DFT results

| Formula | Space group | System | Theory | Remark | Result |
|---|---|---|---|---|---|
| cubic GeMnRhTi | #216 | -1.6% biaxial strain in the (001) plane | TASK | - | calculated Eg^dir 0.394 eV |
| GaSbTeO6 | P312 | - | MACE-MPA-0 (machine-learned potential) | - | min. optical phonon freq. at Γ (imag. as negative) 41.91 cm⁻¹ |
| 1T-titanium ditelluride | #164 | - | DFT-LDA | - | density of electronic states g(E) within roughly 0.2 eV on either side of the Fermi level 0.492 states/eV per atom; average Fermi velocity 4.512 10⁵ m/s |
| orthorhombic GaO (gallium monoxide) | #71 | - | r²SCANh | - | calculated energy band gap 3.11 eV |
| Ga2PSb | R3m | +1.2% uniaxial strain along [0001] | r2SCAN meta-GGA | - | mean atomic volume 24.6 Å^3/atom |
| triclinic CuGeInSeTe3 | #1 | - | DFT-LDA | - | enthalpy of formation -0.18 eV per atom |
| trigonal PtS4Sn | #164 | - | r²SCAN+D3(BJ) | - | unit-cell parameter a 3.597 Å; c-axis lattice parameter 11.15 Å; crystallographic density Dx 5.875 g/cm³; average distance from each atom to its closest neighbor 2.475 Å; minimum distance from Pt to its nearest neighbors 2.398 Å; longest Pt bond length in the first coordination shell 2.398 Å |
| orthorhombic CdCs2Mg3P4Rb2 | #42 | - | DFT (PBEsol) | - | directionally averaged hole effective mass (harmonic mean) 0.679 mₑ; G_Hill 17.33 GPa; polycrystalline Young's modulus (Hill) 41.77 GPa; max. Γ phonon freq. (computed cell) 318.0 cm⁻¹; mixing enthalpy with respect to P4mm CsRbMg2P2 and P4mm CsRbCd2P2 -5.241 meV/atom; ν_VRH 0.205 |
| Hf6ScInN2 | Amm2 | - | PET-OMAD-S (machine-learned potential) | - | G_Hill 63.47 GPa; polycrystalline Young's modulus (Hill) 161.8 GPa; max. Γ phonon freq. (computed cell) 545.8 cm⁻¹; mixing enthalpy with respect to Cmcm Hf3InN and Cmcm Hf3ScN 6.042 meV/atom; ν_VRH 0.275; polycrystalline longitudinal sound velocity 4.156 km s⁻¹ |
| rhombohedral Al3As2In4Sb5 | #160 | +1% uniaxial strain along [0001] | HISS | - | mean atomic volume 30.3 Å^3/atom |
| orthorhombic CoNiRhTi | #47 | - | PBEsol+DMFT | - | largest local d moment surviving at long times in the paramagnet 0.611 Bohr magnetons; instantaneous d-shell moment (maximum over sites) 1.591 Bohr magnetons; quasi-particle mass in units of the bare band mass 1.737 |
| NiPt2Co | P4/mmm | - | HSE12 | - | net magnetic moment μ 1.11 μB per atom |
| monoclinic Al2As2InSb | #8 | - | PBEsol+D3(BJ) | - | directionally averaged hole effective mass (harmonic mean) 0.133 mₑ |
| rhombohedral ordered AlAs0.4P0.6 | #160 | -0.75% biaxial strain in the (0001) plane | DFT (PBEsol) | - | mean atomic volume 21.2 Å^3/atom |
| trigonal CdHgS6Zn4 | #156 | - | DFT-LDA | doubtful: it includes the strain energy of another functional's geometry | enthalpy of formation -0.71 eV per atom |
| Ba6SeTe3S2 | C2 | - | HSE06 hybrid DFT | - | calculated Eg^dir 2.588 eV |
| Rb2TeO4 | I4/mmm | - | mBEEF | - | enthalpy of formation -1.57 eV per atom |
| Na2GeSeTe | P21/m | - | DFT (PBEsol) | doubtful | static dielectric constant ε0 20.6 |
| tetragonal Cu2NiSn | #123 | - | MS-B86bl | - | density of electronic states g(E) within roughly 0.2 eV on either side of the Fermi level 0.428 states/eV per atom; average Fermi velocity 7.209 10⁵ m/s |
| orthorhombic O5SiW | #38 | - | r2SCAN meta-GGA | - | mean atomic volume 11.4 Å^3/atom |
| tetragonal Cl4CuSc | #82 | - | r2SCAN meta-GGA | - | electron effective mass m* 2.35 mₑ |
| tetragonal AgLiO4Sr2 | #123 | -3% uniaxial strain along [001] | r2SCAN meta-GGA | - | mean atomic volume 13.5 Å^3/atom |
| tetragonal GaGe2Zr | #139 | - | DFT (PBEsol) | - | enthalpy of formation -0.38 eV per atom |
| Ba2IrH5 | I4mm | - | DFT (PBEsol) | - | K0 39 GPa |
| trigonal Al2MgO6Sn | #164 | - | DFT-LDA | - | calculated Eg^dir 0.222 eV |
| tetragonal BeTe2Zn | #115 | -1.6% uniaxial strain along [110] | r2SCAN meta-GGA | - | E_strained − E_unstrained 1.190 meV/atom; uniaxial stress (tension positive) -0.905 GPa |
| Li2BaP2 | I4/mmm | - | SCAN+rVV10 | - | directionally averaged hole effective mass (harmonic mean) 0.509 mₑ |
| monoclinic AlIn3N3P | #8 | - | DFT (PBEsol) | - | calculated Eg^dir 0.293 eV |
| tetragonal Ag2AuZn | #123 | - | optB88-vdW | - | enthalpy of formation -0.09 eV per atom |
| tetragonal CuRuZn2 | #123 | - | DFT-LDA | - | mean atomic volume 12.3 Å^3/atom |
| trigonal AlInNSb | #156 | - | PET-OMat-S (machine-learned potential) | - | K0 65 GPa |
| ZrSn2S4Se2 | P3m1 | at 1 GPa | PET-OMat-S+D3(BJ) (machine-learned potential) | without LO-TO splitting | highest phonon wavenumber at q = 0 (without LO–TO splitting) 350 cm⁻¹ |